Calculated properties

Calculations on a (100)-oriented film of Al2Ag4La (film thickness ~10 Å, plane indexed on the ordered lattice, Cu replacing the outermost Ag atoms) with HSEsol yield an electron work function of 3.81 eV. Calculations on a (100)-oriented film of CoCeGe3 (thickness ≈ 11 Å) with HSE06 yield an electron work function of 4.10 eV. With HSE06, we obtain for the ZrS(100) surface in P4/nmm (12.5 Å thick film) an electronic density of states near the Fermi level (within about 0.2 eV) of 0.383 states/eV per atom. Calculations on Au substituting for Cu in CuI2O6 in P21 (1 in 4) with BLYP yield a calculated max. energy gap near EF of 1.414 eV and a calculated ε(lowest unoccupied) − ε(highest occupied) of 0.048 eV. With r²SCAN+rVV10, we obtain for NiY2BaO5 in Immm (remark: not the ground state) a largest local magnetic moment (spin contribution) of 1.625 μ_B. Calculations on the Sc5As4Se(110) surface in I4/m (18.1 Å thick film) with r²SCAN+D3(BJ)-ATM yield a surface formation energy of 1.40 J/m2. Calculations on Pb substituting for Sn (site 1 of 2) in Pd12AgSn3 in P4/mmm (1 in 6) with r2SCAN yield an electronic density of states near the Fermi level (within about 0.4 eV) of 0.637 states/eV per atom. With r2SCAN, we obtain for the (10-10) surface of Y2Ir3Ga in P63/mmc (9.5 Å film) an electronic density of states near the Fermi level (within about 0.2 eV) of 0.649 states/eV per atom. With r²SCAN+rVV10, we obtain for a neutral Ir antisite on the Ni site in Al4Cu2NiIr in Cmm2 (supercell of 32 atoms) an electronic density of states near the Fermi level (within about 0.4 eV) of 0.231 states/eV per atom. Calculations on Bi12Sn3S19Cl2 in P31m (pair in the far arrangement) with rVV10 yield a calculated max. energy gap near EF of 0.489 eV and a calculated ε(lowest unoccupied) − ε(highest occupied) of 0.000 eV. With mBJ, we obtain for a Se-on-C substitution in MgC2 in P4_2/mnm (1 of 32 replaced) a total spin moment per cell of 2 μ_B and a largest local magnetic moment (spin contribution) of 0.700 μ_B. With r2SCAN, we obtain for the (10-10) surface of Ti2CoGa3 in P63/mmc (13.0 Å film) an electron work function of 4.01 eV. With PBEsol, we obtain for a neutral Ti vacancy in Hf2Al2Ti2C5 in R-3m (supercell of 33 atoms) an electronic density of states near the Fermi level (within about 0.4 eV) of 0.201 states/eV per atom. With PBEsol, we obtain for TiNbGe in I4/mmm an elastic stiffness constant C33 of 319.5 GPa, an elastic stiffness constant C44 of 57.98 GPa and a Poisson's ratio νH in the Hill approximation of 0.378. Calculations on the ZnTiZr4(101) surface in P4/mmm (12.0 Å thick film) with PBEsol yield an electronic density of states near the Fermi level (within about 0.2 eV) of 1.347 states/eV per atom. Calculations on a nanosheet of Zr2S3Se in C2/m (2-layer slab) with HSE06+D3 yield an E_vac − E_CBM of 5.14 eV. Calculations on the ScB4(100) surface in P4/mbm (13.8 Å thick film) with HSE06 yield an electronic density of states near the Fermi level (within about 0.2 eV) of 0.142 states/eV per atom. With PBEsol+DMFT, we obtain for the γ-MnSe(10-10) surface (10.8 Å thick film) (remark: not the ground state) a largest long-lived d-shell local moment in the paramagnetic state of 4.833 μ_B and a maximum instantaneous local moment of a d shell of 4.850 μ_B. With r2SCAN, we obtain for LaGe in Pnma an electronic density of states near the Fermi level (within about 0.4 eV) of 0.739 states/eV per atom. With r2SCAN, we obtain for the NiZr4P(101) surface in P4/mcc (8.1 Å thick film) an electron work function of 3.41 eV. Calculations on the (010) surface of Cs2Al2P2S in C2/m (9.9 Å film) with r2SCAN yield an E_vac − E_CBM of 1.75 eV. With TM, we obtain for Al5N4As in Cm an electronic density of states near the Fermi level (within about 0.4 eV) of 0.089 states/eV per atom. Calculations on the FeTi2(110) surface in I4/mmm (12.5 Å thick film) with rev-vdW-DF2 yield an electron work function of 4.30 eV. Calculations on Ni2Co2Ta7Zr in Cmm2 with SOGGA11 yield a calculated energy gap of 0.00 eV. Calculations on GaInLa2O6 in C2/m with AM05 yield a directionally averaged hole effective mass (harmonic mean) of 1.614 mₑ. Calculations on Ni3Sn in Pmmn with PBEsol yield a formation enthalpy of -0.23 eV/atom. Experimentally, Ni3Sn (LT, P63/mmc) has a formation enthalpy of -93.8 kJ/mol (298 K). With PBEsol, we obtain for the Al2Co3Mg(110) surface in P4/mmm (6.1 Å thick film) an electron work function of 4.60 eV. With B1WC, we obtain for Fe3RuAl12 in Amm2 a strong-absorption edge at α = 10 × 10⁴ cm⁻¹ of 1.570 eV, a spectral reflectance at 589 nm of 44.69 %, a RI at 589 nm of 4.664, an optical extinction coefficient at a wavelength of 589 nm of 1.284, a RI at 193 nm of 1.495 and an optical extinction coefficient at a wavelength of 193 nm of 2.913. Calculations on CoNbHfGe2 in C2/m with PBEsol yield a formation enthalpy of -0.61 eV/atom. Calculations on ZnCdTe2 in P3m1 with r2SCAN yield a V/N of 31.6 Å^3/atom. With rVV10, we obtain for a neutral Ta antisite on the Mo site in MoTaS3Te in Imm2 (supercell of 24 atoms) (remark: doubtful: the cells may differ in a second way, such as a distortion that only some of them made, so their differences needn't come from the stated change) an electronic density of states near the Fermi level (within about 0.4 eV) of 0.422 states/eV per atom. Calculations on BiCuO2 in P-1 with r2SCAN yield an a-axis lattice constant of 3.595 angstrom, a lattice parameter b of 5.982 angstrom and a unit-cell parameter c of 6.795 angstrom.